Simulation summary

r2SCAN meta-GGA predicts that PtRhAl₂ (No. 139) (remark: without LO-TO splitting) has a top zone-centre optical mode of 340 cm-1.

PET-OMat-S+D3(BJ) (machine-learned potential) gives BiInSb₂S₆ (No. 8) (at p = 4 GPa) (remark: without LO-TO splitting) a top zone-centre optical mode of 305 cm-1.